First-principles data

a Ti2AlC/AlSb(001) stack was studied in r²SCAN with HSE06 band edges (remark: this method failed a lab check: a barrier's change between two contacts on one III–V crystal; this method failed a lab check: a barrier's change between two nitrides or other such compounds on Si or Ge), where its electron barrier height equals 1.01 eV and its hole barrier height equals 0.56 eV.

amorphous Sc0.9Al0.1O1.29N0.14 on 4H-SiC was studied in r²SCAN with hybrid band edges (remark: a learned potential made the glass; this method failed a lab check: barrier for electrons), where its ΔE_c (Sc0.9Al0.1O1.29N0.14 relative to 4H-SiC) equals 0.417 eV.